Computed values

compound; symmetry; functional; result
Ir5Al6; Immm; r2SCAN; "Ir 5d PDOS per atom integrated over occupied states 8.2; normalized first moment of the occupied Ir 5d projected density of states about EF -3.56 eV; Al 3p PDOS per atom integrated over occupied states 2.1; normalized first moment of the occupied Al 3p projected density of states about EF -4.80 eV"
La6InGa5; Immm; r2SCAN; "In 5p PDOS per atom integrated over occupied states 1.8; normalized first moment of the occupied In 5p projected density of states about EF -1.51 eV; Ga 4s PDOS per atom integrated over occupied states 1.2; normalized first moment of the occupied Ga 4s projected density of states about EF -5.86 eV; Ga 4p PDOS per atom integrated over occupied states 1.9; normalized first moment of the occupied Ga 4p projected density of states about EF -1.40 eV"
Ba4SrIn; P4/mmm; r2SCAN; "Ba 5p PDOS per atom integrated over occupied states 6.0; normalized first moment of the occupied Ba 5p projected density of states about EF -14.67 eV; In 5s PDOS per atom integrated over occupied states 1.7; normalized first moment of the occupied In 5s projected density of states about EF -5.01 eV; In 5p PDOS per atom integrated over occupied states 2.9; normalized first moment of the occupied In 5p projected density of states about EF -0.99 eV"
BiTiTaO6; P-31c; r2SCAN; "Bi 6s PDOS per atom integrated over occupied states 1.8; VBM-referenced center of mass of the occupied Bi 6s partial DOS -8.72 eV; Bi 6p PDOS per atom integrated over occupied states 1.1; VBM-referenced center of mass of the occupied Bi 6p partial DOS -4.87 eV; Ti 3d PDOS per atom integrated over occupied states 1.9; VBM-referenced center of mass of the occupied Ti 3d partial DOS -4.28 eV"